According to r²SCAN+rVV10, the reaction O-H* + MoCl5 → O-MoCl4* + HCl at a full inhibitor layer of (dimethylamino)trimethylsilane (bound by SiMe3(NMe2) + H* → SiC3H9* + C2H7N; 2.8 per nm²), less one molecule per cell, on amorphous SiO2 with 4.1 OH/nm² (1.45 nm² supercell) (remark: one patch of a glass that a learned potential made; the slab has a lower form) has a reacting H-Cl distance at the transition state of 1.47 Å, a reacting Mo-O distance at the transition state of 1.99 Å, a reacting O-H distance at the transition state of 1.31 Å and a reacting Mo-Cl distance at the transition state of 2.63 Å.